At the LDA level, In2PBi in I-42d, no. 122 shows a highest zone-centre vibration of the computed cell of 310.5 cm⁻¹.
According to PET-OMat-S (machine-learned potential), Cu4Ag in C2/m, no. 12 has a highest zone-centre vibration of the computed cell of 231.5 cm⁻¹.
According to r2SCAN, NiCN2 in P-6m2 (at 4 GPa) has a highest zone-centre vibration of the computed cell of 2223 cm⁻¹ and a largest spin moment on one atom of 1.527 μB.
At the SevenNet-l3i5 (machine-learned potential) level, Mg2Ru2O8ClF in Cm, no. 8 shows a highest zone-centre vibration of the computed cell of 869.4 cm⁻¹.
According to PBEsol, LiAgNb2O6 in R3, no. 146 has a highest zone-centre vibration of the computed cell of 868.0 cm⁻¹.
According to SevenNet-l3i5+D3(BJ) (machine-learned potential), TiAs2O6Cl2 in P-3 has a highest zone-centre vibration of the computed cell of 895.5 cm⁻¹.
According to BEEF-vdW, Hg4SeS2Te in Pm, no. 6 has a highest zone-centre vibration of the computed cell of 218.4 cm⁻¹ and an energy of mixing from Hg4S3Te and Hg4Se3Te in the Amm2 structure of 4.014 meV/atom.
At the r2SCAN level, FrRb2I2Br in Cm, no. 8 shows a highest zone-centre vibration of the computed cell of 94.55 cm⁻¹ and an energy of mixing from FrRb2Br3 and FrRb2I3 in the P-3m1 structure of 7.839 meV/atom.
According to PET-OMat-S (machine-learned potential), PdSi2 in Fm-3m, no. 225 has a highest zone-centre vibration of the computed cell of 322.2 cm⁻¹.
According to PBEsol, Y2O3 in C2/m, no. 12 has a highest zone-centre vibration of the computed cell of 594.4 cm⁻¹.
According to PBEsol, La2NiPtBi2 in P-4m2, no. 115 has a highest zone-centre vibration of the computed cell of 158.4 cm⁻¹ and an energy of mixing from LaNiBi and LaPtBi in the F-43m structure of 11.13 meV/atom.
According to MACE-MPA-0 (machine-learned potential), AgMg5 in P-62m has a highest zone-centre vibration of the computed cell of 250.4 cm⁻¹.
At the r2SCAN level, Li2CdSnTe2Se2 in Fmm2, no. 42 shows a highest zone-centre vibration of the computed cell of 347.5 cm⁻¹ and an energy of mixing from Li2CdSnTe4 and Li2CdSnSe4 in the I-42m structure of 12.33 meV/atom.
According to PBEsol, GeSe2 in P-3m1, no. 164 has a highest zone-centre vibration of the computed cell of 275.3 cm⁻¹.
According to PET-MAD-S 1.6 (machine-learned potential), V5Cu in P2/m, no. 10 has a highest zone-centre vibration of the computed cell of 277.2 cm⁻¹.
At the HSEsol level, CsTlPdS2 in Cm, no. 8 shows a highest zone-centre vibration of the computed cell of 344.6 cm⁻¹.
According to optPBE-vdW, BeHF in I212121, no. 24 has a highest zone-centre vibration of the computed cell of 2018 cm⁻¹ and an energy of mixing from BeH2 and BeF2 in the I-42d structure of 42.21 meV/atom.
At the PET-OMat-S (machine-learned potential) level, LaYMgAl in Imm2, no. 44 shows a highest zone-centre vibration of the computed cell of 218.0 cm⁻¹.
At the r2SCAN level, In5GaAsPSb4 in Cm, no. 8 shows a highest zone-centre vibration of the computed cell of 294.4 cm⁻¹ and an energy of mixing from In5GaAs2Sb4 and In5GaP2Sb4 in the Cm structure of -0.027 meV/atom.
According to HSE06, Cs2KMoBr4F2 in I4/mmm has a highest zone-centre vibration of the computed cell of 487.9 cm⁻¹.
At the PET-OMat-S (machine-learned potential) level, Sr2BiBr in R-3m, no. 166 shows a highest zone-centre vibration of the computed cell of 123.8 cm⁻¹.
At the HSE06 level, Zn2Ge2P2SbAs in P1, no. 1 shows a highest zone-centre vibration of the computed cell of 375.7 cm⁻¹ and an energy of mixing from ZnGePAs and ZnGePSb in the Cc structure of 11.54 meV/atom.
According to r²SCAN+D3(BJ), Sc4SeS3Cl4 in Fmm2, no. 42 has a highest zone-centre vibration of the computed cell of 342.7 cm⁻¹ and an energy of mixing from ScSCl and ScSeCl in the Pmmn structure of 3.816 meV/atom.
At the r2SCAN level, In4NSbPAs in Cm shows a highest zone-centre vibration of the computed cell of 493.7 cm⁻¹ and an energy of mixing from In4NP2As and In4NSb2As in the Cm structure of -5.602 meV/atom.